Simulation summary

Calculations on F impurity at the Σ5 (210)[001] symmetric tilt grain boundary in face-centered cubic Ir (solute concentration at the boundary of 1 atom/0.83 nm²) with r²SCAN (remark: not checked against measurements; a lower, rearranged form isn't counted; the fracture surfaces are metastable) yield a free-surface segregation energy from a substitutional site in bulk Ir (negative if bound) (solute left where the cleavage finds it) of -3.89 eV.